Simulation summary

compound	case	theory	remark	result
wurtzite aluminum nitride	defect pair of the H interstitial and Zr at the Al position, charge +1, spin 1/2, about Cs symmetry, nucleus: Al with 4 N at 1.88 to 1.90 Å, 3.92 Å from the atom with the most spin, mean of 2 alike	HSE06	this charge is never the stable one; the sign means little, as η is near 1	²⁷Al quadrupolar coupling constant 1.97 MHz; EFG asymmetry parameter η 0.90
sapphire (alumina)	defect pair of Ga at the Al position and F at the O position, charge 0, spin 1/2, about C1 symmetry, nucleus: Al with 6 O at 1.82 to 1.99 Å, 3.62 Å from the atom with the most spin	HSE06	this charge is never the stable one	²⁷Al quadrupolar coupling constant -3.91 MHz; EFG asymmetry parameter η 0.63; local spin population from Voronoi analysis 0.003 electrons; site-projected net spin of s character (PAW sphere) 0.001 electrons; p-orbital spin population in the atom's PAW sphere 0.001 electrons; d-orbital spin population in the atom's PAW sphere 0.001 electrons